With PET-MAD-S 1.6 (machine-learned potential), we obtain for ordered Ga0.4Al0.6P0.2As0.8 [R3m] an elastic constant C44 of 36.44 GPa, a Poisson's ratio (Hill average) of 0.249, a Vickers hardness (empirical estimate) of 6.250 GPa, a longitudinal speed of sound in a polycrystal of 5.500 km/s, a transverse speed of sound in a polycrystal of 3.181 km/s and an elastic Debye temperature of 373.1 K.
With r²SCAN, we obtain for ordered Ga0.5Al0.5As0.75Sb0.25 [Cm] a lattice constant a of 7.091 Å, a lattice constant b of 4.097 Å and a lattice constant c of 26.87 Å.